Simulation summary

With r²SCAN+rVV10 with HSE06 band edges, we obtain for the SrMg₂Sb₂(10-11) [P-3m1]/CdTe(100) [F-43m] interface, fit 2 a VBO (SrMg₂Sb₂ − CdTe) of 0.516 eV and a CBO (SrMg₂Sb₂ − CdTe) of 0.519 eV.